Calculated properties

| Compound | Symmetry | Case | Functional | Remark | Substitution energy [eV] |
|---|---|---|---|---|---|
| CaC2-type strontium dicarbide | - | substitutional La on the Sr site, sublattice concentration 1/8 | WC | doubtful: it includes the strain energy of another functional's geometry | -0.28 |
| copper dialuminide (CuAl2) | I4/mmm, No. 139 | substitutional Pt on the Cu site, sublattice concentration 1/9 | PBE+D3(BJ) | - | -1.72 |
| Ti3NbAl2C2 | P3m1 | N substituting for C (next to 3 Nb and 3 Ti), 1 in 8 | SevenNet-l3i5 (machine-learned potential) | - | -1.19 |
| Sc2YN3 | C2/m, No. 12 | substitutional Si on the N site (site 1 of 2), sublattice concentration 1/15 | DFT-PBE | doubtful | 5.97 |
| GeSi2O6 | C2, No. 5 | substitutional Bi on the Ge site, sublattice concentration 1/4 | DFT-PBE | doubtful: it includes the strain energy of another functional's geometry | 3.52 |
| B11 AgZr | P4/nmm, No. 129 | substitutional Au on the Ag site, sublattice concentration 1/16 | MACE-MPA-0 (machine-learned potential) | doubtful: it relaxed to a cell whose proportions differ from the given one's by over 8% | -0.78 |
| Ga2AsBi | R3m | Te substituting for As, 1 in 13 | DFT (LDA) | - | 0.22 |
| Ti2CO2 | I-4m2, No. 119 | substitutional As on the C site, sublattice concentration 1/5 | PET-OMat-S+D3(BJ) (machine-learned potential) | - | -1.23 |
| Be2CaGe2 | Cmme, No. 67 | substitutional In on the Ge site (5-fold site), sublattice concentration 1/12 | PBE+D3(BJ) | doubtful: it includes the strain energy of another functional's geometry | 1.24 |
| beta-PbO2 | P42/mnm | F substituting for O, 1 in 16 | DFT-PBE | - | -2.33 |
| Nb2TaC3 | P-3m1, No. 164 | substitutional W on the Nb site, sublattice concentration 1/8 | DFT (r2SCAN) | - | 1.84 |
| aluminum nitride (AlN) | - | substitutional As on the N site, sublattice concentration 1/18 | MACE-MPA-0 (machine-learned potential) | - | 5.01 |